Task: estimate the DFT-PBEsol result for a HfTi3Mn2(110) slab (P4/mmm) (8.5 Å thick).
Answer: computed band gap 0.00 eV

Task: estimate the MS1 result for PrAgPb (P63mc) (remark: not the ground state).
Answer: V/N 27.0 Å^3/atom